DFT results

the (11-20) CScSnZr surface (#187) (6.7 Å thick) was studied in DFT-HSE06, where its work function Φ equals 3.03 eV.

Within DFT-r2SCAN, Zn_Al in AlTi2W (#123) (1 of 8 replaced) is found to have a lattice parameter along the a axis of 3.244 Å, a unit-cell edge length c of 6.105 Å, a mean dopant-site bond length (CN = 14) of 2.959 Å and a volume change per atom of -0.224 %.

BaFeMnP2 (#119) was studied in PBEsol+DMFT, where its highest long-lived on-site d-electron moment in the paramagnetic (PM) phase equals 0.946 μ_B and its largest unscreened (instantaneous) d-shell local moment equals 2.133 μ_B.

Within DFT-r2SCAN, V_Sc⁰ (site 4 of 5) in InN7Sc5Y (#8) (28-atom supercell) is found to have an average outward displacement of the defect's nearest neighbors of 0.167 Å and a max. displacement of host atoms of 0.218 Å.

An ultrathin sheet of CSe2TaV was studied in DFT-r2SCAN (remark: doubtful), where its work function Φ equals 4.93 eV.

V_Se⁰ (site 5 of 5) in ordered Pb2SnSe2.5Te0.5 (#156) (36-atom cell, chemical potentials of the pure elements) was studied in DFT-r2SCAN (remark: doubtful), where its ΔEf equals 2.45 eV.

Within DFT (LDA), Rh5Si3 (#55) (remark: doubtful: it includes the strain energy of another functional's geometry) is found to have an E_form of -0.79 eV atom⁻¹.

Within DFT-HSE06, Zn_Al (site 1 of 3) in Al6CuPt (#47) (1 of 24 replaced) is found to have a DOS near EF (about ±0.4 eV) of 0.318 states/eV per atom.